DFT results

Crystal, Space group, Theory, Remark, Alloy formation enthalpy from the I41md parent compounds HfVO4 and HfTiO4 [meV per atom]
Hf2TiVO8, Imm2, SevenNet-0 (machine-learned potential), doubtful: the cell and its end members may not have kept one structure, 0.801